r2SCAN+rVV10 gives the reaction Si-CH3 + H2S → Si-SH + CH4 of one molecule with one Si-CH3 bond in a-SiC:H with 42 at.% H (modeled as Si40C44H60) (for the bond that gave the lowest TS in the search) (remark: barely checked against measurements; the glass is a bond-switching model; probably about 0.2 eV too low, to judge by coupled cluster on molecules) a ΔE‡ relative to the molecule's lowest minimum beside the bond of 1.92 eV.

r2SCAN+rVV10 gives an ordinary Ge-Ge bond near the interface between GeO2 and Ge(001) (model 2) (0.0 Å into the Ge from interface 1, total charge 0, reaction: Ge-Ge + H2O → Ge-OH + H-Ge) (remark: one path at one site in one model; the bonds that change differ from those named; not checked against measurements) an E_IS − E(site⁰) − E(H2O, gas) of -0.46 eV, a TS energy referenced to the separated reactants, neutral site and gas-phase H2O of 1.27 eV and a relative energy of the final state (zero: separated neutral site and H2O gas molecule) of 0.29 eV.

DD-PBE0 on HSE06 geometries predicts that P on Si's site next to Ti on Si's site in β-Si3N4 (space group P63/m) (charge 0, spin 1/2, about C1 symmetry, nucleus: Si with 4 N at 1.68 to 1.74 Å, 3.13 Å from the atom with the most spin) has a local spin population from Voronoi analysis of 0.003 electrons.

rev-vdW-DF2 predicts that the reaction SiH2I2* → SiH2I* + I* on Si-terminated CoSi2(111) precovered with 2.7 Me-amd per nm² (1.49 nm² cell, Me-amd: N,N'-dimethylacetamidinate) (remark: this method missed its lab check on clean surfaces' barriers; the layer has a lower arrangement that the search missed; the barrier may be too low, as DFT didn't follow the whole path) has an activation barrier relative to the adsorbed reactant of 0.26 eV and an energy of the activated complex relative to the reactant in the gas phase of -0.46 eV.

DLPNO-CCSD(T)/CBS//B3LYP-D4 plus ωB97M-V/SMD solvation gives the aqueous oxidation of the Si-Si bond of SiF3-SiH2CH3 (a cluster model of carbon-doped silicon) by HO2⁻ (3 additional explicit waters, etchant concentration 1 mol L⁻¹, via a stepwise oxidation mechanism, not the lowest route located) (remark: this method missed its lab check; rough, as a constrained structure stands in for a saddle) a Gibbs free energy of activation ΔG‡ at 25 °C for the greatest climb from the reactants or any previously reached minimum of 81.1 kJ/mol.

r²SCAN gives an In atom (bonded to 7 O; to 6 O without the defect; 2.82 Å from the defect) at interstitial H (charge -1; as a hydroxyl; nearest metals In at 2.5 Å, In at 2.5 Å, In at 2.6 Å, In at 2.8 Å and In at 3.2 Å) in non-crystalline In-Ga oxide of metal composition In:Ga = 3:1 (remark: not checked against measurements; a learned potential made the glass; metals trap two of the electrons, and in HSE06 such forms are almost never as stable as charge +1; includes a lasting rearrangement of the glass; without the cell's charged background, about 0.2 eV higher per unit of positive charge; with the core hole its sign may differ) an In 1s BE shift (initial state only) vs. mean In BE of the defect-free film of -0.13 eV and a defect-induced initial-state shift in the In 1s binding energy of the same atom of 0.01 eV.

ωB97M-V//ωB97X-D3(BJ) gives the gas-phase ion-pair formation e⁻ + CrO2(OH)(OtBu) → CrO(OH)(OtBu)⁺ + O⁻ + e⁻ (remark: not checked against measurements; the double hybrid and the other functionals disagree) a reaction threshold energy from thermochemistry at 0 K of 11.13 eV.

a collision-limit estimate on ωB97M(2)//PBE0-D3(BJ) predicts that the gas-phase reaction WCp2H2 → WCpH2 + Cp (remark: not checked against measurements; far from the other functionals; a ground state's spin is unsure) has a log₁₀ of the upper-bound high-pressure-limit rate coefficient in s⁻¹ at 200 °C of -40.6, a log₁₀ of the upper-bound high-pressure-limit rate coefficient in s⁻¹ at 300 °C of -29.4 and a log₁₀ of the upper-bound high-pressure-limit rate coefficient in s⁻¹ at 400 °C of -21.6.